DFT results

[HSE06] Cs2SnSb2 in Ibam: calculated minimum direct energy gap = 1.41 eV, calculated E_gap with SO coupling = 1.23 eV, calculated smallest direct gap including spin–orbit coupling (SOC) = 1.37 eV
[HSE06] CaTiF₆ in C2/m: calculated minimum direct energy gap = 7.08 eV, calculated E_gap with SO coupling = 7.07 eV
[r²SCAN+U] BaNi(CO₃)₂ in R3̄m: calculated minimum direct energy gap = 3.73 eV
[r2SCAN] AgPtIO₆ in P3̄1c: calculated minimum direct energy gap = 1.14 eV, calculated E_gap with SO coupling = 1.08 eV
[HSE06] Ag₃CrF₇ in Cm: calculated minimum direct energy gap = 0.98 eV
[HSE06] MgCrPuO₆ in P2₁/c: calculated minimum direct energy gap = 2.51 eV
[HSE06] La₃YSe₆ in P2₁/c: calculated minimum direct energy gap = 2.94 eV, calculated E_gap with SO coupling = 2.58 eV
[HSE06] KYb(CO₃)₂ in C2/c: calculated minimum direct energy gap = 4.08 eV
[GW (G₀W₀@r²SCAN)] In2Ti2O7 in C2/m: calculated minimum direct energy gap = 5.22 eV, spectral weight of the quasiparticle peak at the VBM = 0.75, spectral weight of the quasiparticle peak at the CBM = 0.80, calculated E_gap with SO coupling = 5.22 eV, calculated smallest direct gap including spin–orbit coupling (SOC) = 5.22 eV
[HSE06] TlAgMnI₄ in I4̄: calculated minimum direct energy gap = 3.58 eV, calculated E_gap with SO coupling = 3.14 eV
[HSE06] Pb₂(HF₂)(PF₆)F₂ in P1̄: calculated minimum direct energy gap = 6.97 eV, calculated E_gap with SO coupling = 6.30 eV, calculated smallest direct gap including spin–orbit coupling (SOC) = 6.47 eV
[HSE06] HfV₂O₆ in Cm: calculated minimum direct energy gap = 2.81 eV, calculated E_gap with SO coupling = 2.76 eV